Calculations on a Ga atom (bonded to 4 O; 2.81 Å from the defect) at an O vacancy holding one H (charge -1; as H on metal; the missing O was bonded to 2 Ga and 1 Zn; nearest metals Ga at 1.6 Å, Zn at 1.6 Å, Ga at 1.9 Å, Zn at 3.6 Å and Ga at 3.8 Å) in amorphous InGaZnO4 with r²SCAN (remark: not checked against measurements; a learned potential made the glass; metals trap two of the electrons, and in HSE06 such forms are almost never as stable as charge +1; includes a lasting rearrangement of the glass; without the cell's charged background, about 0.2 eV higher per unit of positive charge; with the core hole its sign may differ) yield a ΔEB(Ga 1s, initial state) with respect to the pristine-film Ga average of -0.10 eV and a Ga 1s binding energy shift without final-state effects, relative to the same atom in the absence of the defect of -0.08 eV.
With r²SCAN, we obtain for a Ga atom (bonded to 4 O; 3.84 Å from the defect) at an O vacancy holding one H (charge -1; as H on metal; the missing O was bonded to 3 Ga; nearest metals Ga at 1.8 Å, Ga at 1.9 Å, Ga at 2.4 Å, Ga at 3.3 Å and Ga at 3.6 Å) in amorphous Ga2O3 (remark: not checked against measurements; a learned potential made the glass; metals trap two of the electrons, and in HSE06 such forms are almost never as stable as charge +1; without the cell's charged background, about 0.2 eV higher per unit of positive charge; with the core hole its sign may differ) a ΔEB(Ga 1s, initial state) with respect to the pristine-film Ga average of -0.19 eV and a Ga 1s binding energy shift without final-state effects, relative to the same atom in the absence of the defect of -0.40 eV.